{"formula": "ScIr3", "sg": "I4/mmm", "xc": "r2SCAN", "average partial charge on scandium by Bader partitioning [e]": 1.64, "average partial charge on iridium by Bader partitioning [e]": -0.55}
{"formula": "RbBiGeS4", "sg": "P21/c", "xc": "r2SCAN with spin–orbit coupling", "r2SCAN+SOC band gap [eV]": 1.76, "observed": "RbBiGeS4 (monoclinic): band gap 2.23 eV"}
{"formula": "Mg3TaPt4", "sg": "P4/mmm", "xc": "r2SCAN", "incompressibility [GPa]": 155}
{"formula": "Y2Ni3Ru", "sg": "R-3m", "xc": "r2SCAN", "interband ε2 at 0.5 eV": 84, "interband ε2 at 0.75 eV": 61, "interband ε2 at 1 eV": 57, "interband ε2 at 1.25 eV": 43, "interband ε2 at 1.5 eV": 30, "interband ε2 at 2 eV": 23}
{"formula": "CaY3Te4", "sg": "Cmmm", "xc": "r2SCAN+rVV10", "density of states at the Fermi level [per eV per atom]": 0.51}
{"formula": "BiSbTe2", "sg": "P3m1", "xc": "r2SCAN+rVV10", "elastic stiffness C11 [GPa]": 60.4, "elastic stiffness C12 [GPa]": 23.6, "elastic stiffness C13 [GPa]": 17.7, "elastic stiffness C33 [GPa]": 35.0, "elastic stiffness C44 [GPa]": 15.4, "elastic stiffness C14 [GPa]": 1.3}
{"formula": "ZrTiMnIr", "sg": "F-43m", "xc": "r2SCAN", "incompressibility [GPa]": 202}
{"formula": "Heusler ScPd2In", "sg": "Fm-3m", "xc": "r2SCAN", "incompressibility [GPa]": 133}
{"formula": "Ti3Fe2Ni", "sg": "P4/mmm", "xc": "r2SCAN", "elastic stiffness C11 [GPa]": 250, "elastic stiffness C12 [GPa]": 95.7, "elastic stiffness C13 [GPa]": 88.4, "elastic stiffness C33 [GPa]": 257, "elastic stiffness C44 [GPa]": 62.5, "elastic stiffness C66 [GPa]": 58.6}
{"formula": "Sr2AgIn3", "sg": "Cm", "xc": "r2SCAN", "remark": "metallic, and in good metals electrons carry most of the heat", "κe (Wiedemann–Franz, 300 K) [W m⁻¹ K⁻¹]": 17, "Pugh's ductility index (B/G)": 1.73, "longitudinal sound velocity [km s⁻¹]": 3.50, "transverse wave speed cT [km s⁻¹]": 2.00, "average sound velocity [km s⁻¹]": 2.22, "Debye temperature (ΘD) [K]": 216, "minimal lattice thermal conductivity (k_min) [W m⁻¹ K⁻¹]": 0.44}
{"formula": "VCrPt3", "sg": "C2/c", "xc": "r2SCAN", "N(EF) including spin-orbit coupling [per eV per atom]": 0.73, "E_coh with spin-orbit coupling [eV per atom]": 5.20}
{"formula": "MgFeP2O7", "sg": "P-1", "xc": "r2SCAN+U shifted to the HSE06 gap", "direct absorption onset at α = 1 μm⁻¹ [eV]": 4.56, "calculated E_onset − Eg [eV]": 0.29, "direct absorption onset at α = 10 μm⁻¹ [eV]": 6.75, "linear absorption coefficient (direct transitions, 589 nm) [per μm]": 0.00, "ideal PCE at 0.5 μm absorber thickness (direct transitions only) [%]": 0.0}
{"formula": "C9H12N2O4", "sg": "Cc", "xc": "r2SCAN+rVV10", "energy spacing of the two uppermost valence bands [eV]": 0.00}
{"formula": "RbLu2CuSeS3", "sg": "Cmcm", "xc": "r2SCAN", "hull distance [meV/atom]": 9, "E_coh per atom [eV per atom]": 4.88, "crystallographic density Dx [g/cm³]": 6.06}
{"formula": "Co4RhIr", "sg": "Immm", "xc": "r2SCAN", "reflectivity for light of wavelength 450 nm [%]": 65, "reflectivity for light of wavelength 550 nm [%]": 67, "reflectivity for light of wavelength 633 nm [%]": 67, "reflectivity for light of wavelength 650 nm [%]": 67}
{"formula": "HgWCl6", "sg": "C2/m", "xc": "r2SCAN+U+rVV10", "atomic volume [Å³ per atom]": 26.2}